{"compound": "monoclinic Sr8Ni3N8", "space_group": "C2/m", "method": "r2SCAN shifted to the HSE06 gap", "long-wavelength refractive index": 2.58, "clamped-ion dielectric permittivity ε(∞)": 6.66, "index of refraction n for 589 nm light": 2.92, "Δn (long-wavelength limit)": 0.464, "birefringence (λ = 589 nm)": 0.771, "direct absorption onset at α = 1 μm⁻¹ [eV]": 1.43}
{"compound": "Hf3TaGa2", "space_group": "Fmm2", "method": "r²SCAN", "spectral reflectance R(λ) at 450 nm [%]": 48, "spectral reflectance R(λ) at 550 nm [%]": 46, "spectral reflectance R(λ) at 633 nm [%]": 48, "spectral reflectance R(λ) at 650 nm [%]": 49}
{"compound": "Ba2Cu2USe5", "space_group": "C2/m", "method": "HSE", "calculated direct band gap [eV]": 1.52}
{"compound": "Mn3Cr2Si3O12", "space_group": "Ia-3d", "method": "r2SCAN with spin–orbit coupling", "spin magnetization μ₀M [T]": 1.20}